LAK + Boltzmann transport with a constant mean free path run on orthorhombic MoRhP (space group Pnma), crystal structure from r2SCAN, cell edges b, a, c in order of increasing length (remark: not checked against measurements) finished: transverse orbital magnetoresistance Δρ/ρ at Bλ = 100 T nm (averaged over three axes) = 2.3 %, transverse orbital magnetoresistance Δρ/ρ at Bλ = 1000 T nm (averaged over three axes) = 71 %, longitudinal orbital MR (three-axis average, field × mean free path = 100 T nm) = 0.91 %, longitudinal orbital MR (three-axis average, field × mean free path = 1000 T nm) = 21 %
HSE06 + Boltzmann transport with a constant mean free path run on tetragonal CsCu₄S₃ (space group P4/mmm), r2SCAN-optimized geometry (remark: not checked against measurements) finished: transverse orbital magnetoresistance Δρ/ρ at Bλ = 100 T nm (averaged over three axes) = 1.1 %, transverse orbital magnetoresistance Δρ/ρ at Bλ = 1000 T nm (averaged over three axes) = 43 %, longitudinal orbital MR (three-axis average, field × mean free path = 100 T nm) = 0.97 %, longitudinal orbital MR (three-axis average, field × mean free path = 1000 T nm) = 21 %
r2SCAN + Boltzmann transport with a constant mean free path run on ThCr2Si2-type LaPd₂As₂, r2SCAN-optimized geometry (remark: not checked against measurements) finished: transverse orbital magnetoresistance Δρ/ρ at Bλ = 100 T nm (averaged over three axes) = 0.89 %, transverse orbital magnetoresistance Δρ/ρ at Bλ = 1000 T nm (averaged over three axes) = 22 %, longitudinal orbital MR (three-axis average, field × mean free path = 100 T nm) = 0.53 %, longitudinal orbital MR (three-axis average, field × mean free path = 1000 T nm) = 12 %
r2SCAN + Boltzmann transport with a constant mean free path run on B1 LaSb, r2SCAN-optimized geometry (remark: not checked against measurements; without dispersion, so weakly bound layers or chains may lie too far apart; its Fermi surface is small, so slight doping could change this greatly) finished: transverse orbital magnetoresistance Δρ/ρ at Bλ = 100 T nm (averaged over three axes) = 8.2 %, transverse orbital magnetoresistance Δρ/ρ at Bλ = 1000 T nm (averaged over three axes) = 270 %, longitudinal orbital MR (three-axis average, field × mean free path = 100 T nm) = 0.81 %, longitudinal orbital MR (three-axis average, field × mean free path = 1000 T nm) = 3.4 %
r2SCAN + Boltzmann transport with a constant mean free path run on BaAg2As2 (space group I4/mmm), r2SCAN structure (remark: not checked against measurements) finished: transverse orbital magnetoresistance Δρ/ρ at Bλ = 100 T nm (averaged over three axes) = 2.0 %, transverse orbital magnetoresistance Δρ/ρ at Bλ = 1000 T nm (averaged over three axes) = 68 %, longitudinal orbital MR (three-axis average, field × mean free path = 100 T nm) = 0.43 %, longitudinal orbital MR (three-axis average, field × mean free path = 1000 T nm) = 8.0 %
PBEsol + Boltzmann transport with a constant mean free path run on Chevrel-phase LaMo₆S₈, r2SCAN-optimized geometry (remark: not checked against measurements) finished: transverse orbital magnetoresistance Δρ/ρ at Bλ = 100 T nm (averaged over three axes) = 1.4 %, transverse orbital magnetoresistance Δρ/ρ at Bλ = 1000 T nm (averaged over three axes) = 37 %, longitudinal orbital MR (three-axis average, field × mean free path = 100 T nm) = 0.59 %, longitudinal orbital MR (three-axis average, field × mean free path = 1000 T nm) = 19 %
LAK + Boltzmann transport with a constant mean free path run on cubic Ir₂P (space group Fm-3m), r2SCAN-optimized geometry (remark: not checked against measurements; the lattice has imaginary phonons at 295 K in one or more functionals) finished: transverse orbital magnetoresistance Δρ/ρ at Bλ = 100 T nm (averaged over three axes) = 0.46 %, transverse orbital magnetoresistance Δρ/ρ at Bλ = 1000 T nm (averaged over three axes) = 16 %, longitudinal orbital MR (three-axis average, field × mean free path = 100 T nm) = 0.13 %, longitudinal orbital MR (three-axis average, field × mean free path = 1000 T nm) = 3.0 %
LAK + Boltzmann transport with a constant mean free path run on monoclinic OsGe₂ (space group C2/m), structure optimized with r2SCAN, axes chosen so that a > c > b (remark: not checked against measurements; its Fermi surface is small, so slight doping could change this greatly; it has a gap, or nearly one, in some functional, so may be no metal) finished: transverse orbital magnetoresistance Δρ/ρ at Bλ = 100 T nm (averaged over three axes) = 3.4 %, transverse orbital magnetoresistance Δρ/ρ at Bλ = 1000 T nm (averaged over three axes) = 150 %, longitudinal orbital MR (three-axis average, field × mean free path = 100 T nm) = 0.89 %, longitudinal orbital MR (three-axis average, field × mean free path = 1000 T nm) = 15 %
HSE06 + Boltzmann transport with a constant mean free path run on tetragonal LaCoSi₃ (space group I4mm), r2SCAN-optimized geometry (remark: not checked against measurements) finished: transverse orbital magnetoresistance Δρ/ρ at Bλ = 100 T nm (averaged over three axes) = 0.71 %, transverse orbital magnetoresistance Δρ/ρ at Bλ = 1000 T nm (averaged over three axes) = 31 %, longitudinal orbital MR (three-axis average, field × mean free path = 100 T nm) = 0.30 %, longitudinal orbital MR (three-axis average, field × mean free path = 1000 T nm) = 10 %
r2SCAN + spin-orbit coupling + Boltzmann transport with a constant mean free path run on orthorhombic Li₂In (space group Cmcm), r2SCAN-relaxed structure, c < a < b (remark: not checked against measurements) finished: transverse orbital magnetoresistance Δρ/ρ at Bλ = 100 T nm (averaged over three axes) = 1.7 %, transverse orbital magnetoresistance Δρ/ρ at Bλ = 1000 T nm (averaged over three axes) = 37 %, longitudinal orbital MR (three-axis average, field × mean free path = 100 T nm) = 0.37 %, longitudinal orbital MR (three-axis average, field × mean free path = 1000 T nm) = 11 %
LAK + Boltzmann transport with a constant mean free path run on hexagonal CaZnGe (space group P6₃/mmc), r2SCAN-optimized geometry (remark: not checked against measurements; its Fermi surface is small, so slight doping could change this greatly) finished: transverse orbital magnetoresistance Δρ/ρ at Bλ = 100 T nm (averaged over three axes) = 2.7 %, transverse orbital magnetoresistance Δρ/ρ at Bλ = 1000 T nm (averaged over three axes) = 160 %, longitudinal orbital MR (three-axis average, field × mean free path = 100 T nm) = 0.21 %, longitudinal orbital MR (three-axis average, field × mean free path = 1000 T nm) = 3.4 %
r2SCAN + spin-orbit coupling + Boltzmann transport with a constant mean free path run on tetragonal YNiB₄ (space group I4/mmm), r2SCAN-optimized geometry (remark: not checked against measurements) finished: transverse orbital magnetoresistance Δρ/ρ at Bλ = 100 T nm (averaged over three axes) = 2.1 %, transverse orbital magnetoresistance Δρ/ρ at Bλ = 1000 T nm (averaged over three axes) = 48 %, longitudinal orbital MR (three-axis average, field × mean free path = 100 T nm) = 0.89 %, longitudinal orbital MR (three-axis average, field × mean free path = 1000 T nm) = 24 %
HSE06 + Boltzmann transport with a constant mean free path run on hexagonal Zr₅Sb₃S (space group P6₃/mcm), r2SCAN-optimized geometry (remark: not checked against measurements) finished: transverse orbital magnetoresistance Δρ/ρ at Bλ = 100 T nm (averaged over three axes) = 4.6 %, transverse orbital magnetoresistance Δρ/ρ at Bλ = 1000 T nm (averaged over three axes) = 92 %, longitudinal orbital MR (three-axis average, field × mean free path = 100 T nm) = 2.2 %, longitudinal orbital MR (three-axis average, field × mean free path = 1000 T nm) = 26 %
r2SCAN + Boltzmann transport with a constant mean free path run on hexagonal CaNi₄B (space group P6/mmm), r2SCAN-optimized geometry (remark: not checked against measurements) finished: transverse orbital magnetoresistance Δρ/ρ at Bλ = 100 T nm (averaged over three axes) = 1.6 %, transverse orbital magnetoresistance Δρ/ρ at Bλ = 1000 T nm (averaged over three axes) = 45 %, longitudinal orbital MR (three-axis average, field × mean free path = 100 T nm) = 0.44 %, longitudinal orbital MR (three-axis average, field × mean free path = 1000 T nm) = 8.6 %
PBEsol + Boltzmann transport with a constant mean free path run on B1 ScAs, r2SCAN-optimized geometry (remark: not checked against measurements) finished: transverse orbital magnetoresistance Δρ/ρ at Bλ = 100 T nm (averaged over three axes) = 1.1 %, transverse orbital magnetoresistance Δρ/ρ at Bλ = 1000 T nm (averaged over three axes) = 61 %, longitudinal orbital MR (three-axis average, field × mean free path = 100 T nm) = 0.091 %, longitudinal orbital MR (three-axis average, field × mean free path = 1000 T nm) = 1.7 %
r2SCAN + Boltzmann transport with a constant mean free path run on orthorhombic Sc₃Ni₄Ge₄ (space group Immm), relaxed using the r2SCAN functional, a the shortest axis and c the longest (remark: not checked against measurements) finished: transverse orbital magnetoresistance Δρ/ρ at Bλ = 100 T nm (averaged over three axes) = 2.8 %, transverse orbital magnetoresistance Δρ/ρ at Bλ = 1000 T nm (averaged over three axes) = 65 %, longitudinal orbital MR (three-axis average, field × mean free path = 100 T nm) = 1.3 %, longitudinal orbital MR (three-axis average, field × mean free path = 1000 T nm) = 24 %
HSE06 + Boltzmann transport with a constant mean free path run on tetragonal Pd₅HgP (space group P4/mmm), r2SCAN-optimized geometry (remark: not checked against measurements) finished: transverse orbital magnetoresistance Δρ/ρ at Bλ = 100 T nm (averaged over three axes) = 1.5 %, transverse orbital magnetoresistance Δρ/ρ at Bλ = 1000 T nm (averaged over three axes) = 43 %, longitudinal orbital MR (three-axis average, field × mean free path = 100 T nm) = 0.70 %, longitudinal orbital MR (three-axis average, field × mean free path = 1000 T nm) = 16 %
r2SCAN + Boltzmann transport with a constant mean free path run on ThSi2-type YSi₂ (space group I4₁/amd), r2SCAN-optimized geometry (remark: not checked against measurements) finished: transverse orbital magnetoresistance Δρ/ρ at Bλ = 100 T nm (averaged over three axes) = 2.1 %, transverse orbital magnetoresistance Δρ/ρ at Bλ = 1000 T nm (averaged over three axes) = 66 %, longitudinal orbital MR (three-axis average, field × mean free path = 100 T nm) = 1.4 %, longitudinal orbital MR (three-axis average, field × mean free path = 1000 T nm) = 28 %
LAK + Boltzmann transport with a constant mean free path run on tetragonal Sc₃MgRu₂ (space group P4/mmm), r2SCAN-optimized geometry (remark: not checked against measurements) finished: transverse orbital magnetoresistance Δρ/ρ at Bλ = 100 T nm (averaged over three axes) = 1.3 %, transverse orbital magnetoresistance Δρ/ρ at Bλ = 1000 T nm (averaged over three axes) = 28 %, longitudinal orbital MR (three-axis average, field × mean free path = 100 T nm) = 0.19 %, longitudinal orbital MR (three-axis average, field × mean free path = 1000 T nm) = 4.8 %
HSE06 + Boltzmann transport with a constant mean free path run on rhombohedral KCu₄As₂ (space group R-3m), r2SCAN-optimized geometry (remark: not checked against measurements) finished: transverse orbital magnetoresistance Δρ/ρ at Bλ = 100 T nm (averaged over three axes) = 1.1 %, transverse orbital magnetoresistance Δρ/ρ at Bλ = 1000 T nm (averaged over three axes) = 40 %, longitudinal orbital MR (three-axis average, field × mean free path = 100 T nm) = 1.1 %, longitudinal orbital MR (three-axis average, field × mean free path = 1000 T nm) = 24 %
r2SCAN + Boltzmann transport with a constant mean free path run on alpha-BaAl₂Ge₂, crystal structure from r2SCAN, cell edges b, a, c in order of increasing length (remark: not checked against measurements; its Fermi surface is small, so slight doping could change this greatly) finished: transverse orbital magnetoresistance Δρ/ρ at Bλ = 100 T nm (averaged over three axes) = 4.7 %, transverse orbital magnetoresistance Δρ/ρ at Bλ = 1000 T nm (averaged over three axes) = 240 %, longitudinal orbital MR (three-axis average, field × mean free path = 100 T nm) = 0.70 %, longitudinal orbital MR (three-axis average, field × mean free path = 1000 T nm) = 7.0 %
LAK + Boltzmann transport with a constant mean free path run on Ba3Sn5 (space group Cmcm), r2SCAN structure, axes b < a < c (remark: not checked against measurements) finished: transverse orbital magnetoresistance Δρ/ρ at Bλ = 100 T nm (averaged over three axes) = 2.9 %, transverse orbital magnetoresistance Δρ/ρ at Bλ = 1000 T nm (averaged over three axes) = 77 %, longitudinal orbital MR (three-axis average, field × mean free path = 100 T nm) = 1.6 %, longitudinal orbital MR (three-axis average, field × mean free path = 1000 T nm) = 28 %
r2SCAN + spin-orbit coupling + Boltzmann transport with a constant mean free path run on hexagonal ScAgGe (space group P-62m), r2SCAN-optimized geometry (remark: not checked against measurements) finished: transverse orbital magnetoresistance Δρ/ρ at Bλ = 100 T nm (averaged over three axes) = 2.9 %, transverse orbital magnetoresistance Δρ/ρ at Bλ = 1000 T nm (averaged over three axes) = 120 %, longitudinal orbital MR (three-axis average, field × mean free path = 100 T nm) = 1.0 %, longitudinal orbital MR (three-axis average, field × mean free path = 1000 T nm) = 22 %
PBEsol + Boltzmann transport with a constant mean free path run on orthorhombic NbRhP (space group Pnma), crystal structure from r2SCAN, cell edges b, a, c in order of increasing length (remark: not checked against measurements) finished: transverse orbital magnetoresistance Δρ/ρ at Bλ = 100 T nm (averaged over three axes) = 2.0 %, transverse orbital magnetoresistance Δρ/ρ at Bλ = 1000 T nm (averaged over three axes) = 55 %, longitudinal orbital MR (three-axis average, field × mean free path = 100 T nm) = 1.4 %, longitudinal orbital MR (three-axis average, field × mean free path = 1000 T nm) = 29 %
HSE06 + Boltzmann transport with a constant mean free path run on trigonal Nb₂C (space group P-3m1), r2SCAN-optimized geometry (remark: not checked against measurements; the lattice has imaginary phonons at 295 K in one or more functionals) finished: transverse orbital magnetoresistance Δρ/ρ at Bλ = 100 T nm (averaged over three axes) = 2.3 %, transverse orbital magnetoresistance Δρ/ρ at Bλ = 1000 T nm (averaged over three axes) = 84 %, longitudinal orbital MR (three-axis average, field × mean free path = 100 T nm) = 1.6 %, longitudinal orbital MR (three-axis average, field × mean free path = 1000 T nm) = 47 %
HSE06 + Boltzmann transport with a constant mean free path run on Ti₂CS MAX phase, r2SCAN-optimized geometry (remark: not checked against measurements) finished: transverse orbital magnetoresistance Δρ/ρ at Bλ = 100 T nm (averaged over three axes) = 5.0 %, transverse orbital magnetoresistance Δρ/ρ at Bλ = 1000 T nm (averaged over three axes) = 120 %, longitudinal orbital MR (three-axis average, field × mean free path = 100 T nm) = 2.5 %, longitudinal orbital MR (three-axis average, field × mean free path = 1000 T nm) = 32 %
LAK + Boltzmann transport with a constant mean free path run on orthorhombic LaNiSi₂ (space group Cmcm), r2SCAN-relaxed structure, c < a < b (remark: not checked against measurements) finished: transverse orbital magnetoresistance Δρ/ρ at Bλ = 100 T nm (averaged over three axes) = 2.1 %, transverse orbital magnetoresistance Δρ/ρ at Bλ = 1000 T nm (averaged over three axes) = 43 %, longitudinal orbital MR (three-axis average, field × mean free path = 100 T nm) = 0.93 %, longitudinal orbital MR (three-axis average, field × mean free path = 1000 T nm) = 17 %
HSE06 + Boltzmann transport with a constant mean free path run on covellite CuS, r2SCAN-optimized geometry (remark: not checked against measurements) finished: transverse orbital magnetoresistance Δρ/ρ at Bλ = 100 T nm (averaged over three axes) = 0.79 %, transverse orbital magnetoresistance Δρ/ρ at Bλ = 1000 T nm (averaged over three axes) = 27 %, longitudinal orbital MR (three-axis average, field × mean free path = 100 T nm) = 0.51 %, longitudinal orbital MR (three-axis average, field × mean free path = 1000 T nm) = 5.5 %
r2SCAN + spin-orbit coupling + Boltzmann transport with a constant mean free path run on orthorhombic YOsB₄ (space group Pbam), r2SCAN-relaxed structure, c < a < b (remark: not checked against measurements) finished: transverse orbital magnetoresistance Δρ/ρ at Bλ = 100 T nm (averaged over three axes) = 2.4 %, transverse orbital magnetoresistance Δρ/ρ at Bλ = 1000 T nm (averaged over three axes) = 60 %, longitudinal orbital MR (three-axis average, field × mean free path = 100 T nm) = 0.49 %, longitudinal orbital MR (three-axis average, field × mean free path = 1000 T nm) = 8.5 %
LAK + Boltzmann transport with a constant mean free path run on LaBi (space group Fm-3m), r2SCAN structure (remark: not checked against measurements; without dispersion, so weakly bound layers or chains may lie too far apart; its Fermi surface is small, so slight doping could change this greatly) finished: transverse orbital magnetoresistance Δρ/ρ at Bλ = 100 T nm (averaged over three axes) = 4.8 %, transverse orbital magnetoresistance Δρ/ρ at Bλ = 1000 T nm (averaged over three axes) = 180 %, longitudinal orbital MR (three-axis average, field × mean free path = 100 T nm) = 0.47 %, longitudinal orbital MR (three-axis average, field × mean free path = 1000 T nm) = 3.0 %
r2SCAN + spin-orbit coupling + Boltzmann transport with a constant mean free path run on B19 AuCd (space group Pmma), r2SCAN structure, axes b < a < c (remark: not checked against measurements) finished: transverse orbital magnetoresistance Δρ/ρ at Bλ = 100 T nm (averaged over three axes) = 1.5 %, transverse orbital magnetoresistance Δρ/ρ at Bλ = 1000 T nm (averaged over three axes) = 33 %, longitudinal orbital MR (three-axis average, field × mean free path = 100 T nm) = 0.43 %, longitudinal orbital MR (three-axis average, field × mean free path = 1000 T nm) = 8.5 %
r2SCAN + Boltzmann transport with a constant mean free path run on PdGa (space group P213), r2SCAN structure (remark: not checked against measurements) finished: transverse orbital magnetoresistance Δρ/ρ at Bλ = 100 T nm (averaged over three axes) = 1.7 %, transverse orbital magnetoresistance Δρ/ρ at Bλ = 1000 T nm (averaged over three axes) = 64 %, longitudinal orbital MR (three-axis average, field × mean free path = 100 T nm) = 0.68 %, longitudinal orbital MR (three-axis average, field × mean free path = 1000 T nm) = 16 %